{"compound": "monoclinic Ag4 Al7", "space_group": "C2/m", "method": "r2SCAN", "volume [Å³/atom]": 16}
{"compound": "tetragonal Al1 Cu3 Ti4", "space_group": "P4mm", "system": "Mo_Ti (site 2 of 4), 1/16 substitution", "method": "r2SCAN", "substitution energy [eV]": 1.0}
{"compound": "Na3LiI4", "space_group": "Cmmm", "system": "Zn substituting for Na (site 2 of 2), 1 in 12", "method": "r2SCANh", "calculated widest gap near the Fermi level [eV]": 2.199, "calculated gap between filled and empty levels [eV]": 1.063, "net spin moment of the cell [μB]": 1, "largest spin moment on one atom [μB]": 0.535}
{"compound": "GeSi2", "space_group": "P21/m", "system": "(010) surface, 7.8 Å film, hydrogen-capped", "method": "HSE06", "calculated smallest direct gap [eV]": 1.832, "surface energy relative to the bulk and H2 molecules [J/m²]": 0.157}
{"compound": "trigonal Ac1 Mg1 O6 Re1", "space_group": "P312", "method": "r2SCAN", "lattice constant a [Å]": 5.238, "lattice constant c [Å]": 5.277}
{"compound": "orthorhombic Pt3 Si1", "space_group": "Pnma", "system": "Ga_Si, 1/8 substitution", "method": "PBEsol", "substitution energy [eV]": 0.4}
{"compound": "tetragonal Cd1 Se4 Te1 Zn4(100) surface", "space_group": "I-4m2", "system": "film thickness 4.1 Å", "method": "PET-OMAD-S (machine-learned potential)", "surface energy [J/m2]": 0.3}
{"compound": "orthorhombic Mg4 S1 Te3", "space_group": "Pmn21", "system": "Sb_S, 1/4 substitution", "method": "HSE06", "remark": "doubtful: it includes the strain energy of another functional's geometry", "substitution energy [eV]": 3.6}
{"compound": "monoclinic O6 Sr1 V2", "space_group": "C2/m", "system": "Ag_Sr, 1/6 substitution", "method": "HSE06", "calculated widest gap near the Fermi level [eV]": 2.067, "calculated gap between filled and empty levels [eV]": 1.798, "net spin moment of the cell [μB]": 1, "largest spin moment on one atom [μB]": 0.510}
{"compound": "rhombohedral Hg2 Mg1 Te5 Zn2", "space_group": "R3m", "system": "Sb_Hg (site 1 of 2), 1/8 substitution", "method": "HSE06", "calculated widest gap near the Fermi level [eV]": 0.704, "calculated gap between filled and empty levels [eV]": 0.000}
{"compound": "monoclinic Mg1 Ni6 Ti5", "space_group": "C2/m", "method": "MN12-L", "density of states within about 0.4 eV of the Fermi level [states/eV per atom]": 0.919}
{"compound": "Ag2 Se4 W1", "system": "Ta_W in a sheet, 1/4 substitution", "method": "PBEsol", "remark": "doubtful", "net spin moment of the cell [μB]": 0.500, "largest spin moment on one atom [μB]": 0.049}
{"compound": "Pt12GaSn3", "space_group": "P4/mmm", "system": "Pd substituting for Pt (site 2 of 5), 1 in 24", "method": "PET-OMAD-S (machine-learned potential)", "substitution energy [eV]": -0.3}
{"compound": "Zn2SnSiN4", "space_group": "Pmn21", "system": "Ga substituting for Si, 1 in 4", "method": "r2SCAN", "calculated widest gap near the Fermi level [eV]": 1.534, "calculated gap between filled and empty levels [eV]": 0.000}
{"compound": "WMo7N4", "space_group": "Pmm2", "method": "OFR2", "density of states within about 0.4 eV of the Fermi level [states/eV per atom]": 0.610}
{"compound": "trigonal Co5 Pd1(10-10) surface", "space_group": "P-3m1", "system": "film thickness 8.8 Å", "method": "r2SCAN", "mean distance to the nearest neighbour [Å]": 2.422, "distance between the film's outermost nuclei [Å]": 7.613, "shortest distance between two atoms [Å]": 2.368}
{"compound": "Sr2CrNbO6", "space_group": "C2/m", "system": "S substituting for O (5-fold site), 1 in 18", "method": "r2SCAN", "remark": "not the ground state", "lattice constant a [Å]": 9.918, "lattice constant b [Å]": 5.559, "lattice constant c [Å]": 5.607, "mean distance from the doped site to its 2 nearest neighbours [Å]": 2.290, "change in volume per atom [%]": 4.397}
{"compound": "orthorhombic Ag1 H1 S1", "space_group": "Aem2", "system": "isolated sheet, N = 2 layers", "method": "HISS", "calculated smallest direct gap [eV]": 3.346, "hole mass (harmonic mean over directions) [m_e]": 0.406}
{"compound": "trigonal Br1 Po1 Sb1", "space_group": "P3m1", "system": "Ta_Po, 1/9 substitution", "method": "r2SCAN+rVV10", "calculated widest gap near the Fermi level [eV]": 0.386, "calculated gap between filled and empty levels [eV]": 0.000}
{"compound": "orthorhombic Co3 Fe1 Ge1", "space_group": "Cmcm", "method": "PBEsol", "longitudinal speed of sound in a polycrystal [km/s]": 6.070, "transverse speed of sound in a polycrystal [km/s]": 3.111, "elastic Debye temperature [K]": 465.6}
{"compound": "orthorhombic C1 Si1", "space_group": "Amm2", "method": "PBEsol", "formation energy [eV/atom]": 0.2, "experiment": "C1 Si1 (3C, F-43m): formation enthalpy = -62.7 kJ/mol (298 K)"}
{"compound": "trigonal Ag1 F6 K1 Ru1", "space_group": "P312", "system": "K_i⁰, cell size N_atoms = 27", "method": "HSE06", "calculated gap between filled and empty levels [eV]": 0.000, "net spin moment of the cell [μB]": 5, "largest spin moment on one atom [μB]": 1.177}
{"compound": "trigonal Cs1 I1 O6 Pd1", "space_group": "P312", "method": "HSE06", "remark": "doubtful", "formation energy [eV/atom]": -0.6}
{"compound": "hexagonal As2 Ba1 Ca1", "space_group": "P-6m2", "system": "Ge_As, 1/16 substitution", "method": "r2SCAN", "lattice constant a [Å]": 4.776, "lattice constant c [Å]": 6.431, "mean distance from the doped site to its nearest neighbour [Å]": 2.483, "change in volume per atom [%]": 0.445}